Calculated properties

formula & symmetry & theory & remark & density of states within about 0.2 eV of the Fermi level [states/eV per atom] \\
\hline
LaAuSn & P63mc & DFT-r2SCAN & doubtful & 0.132 \\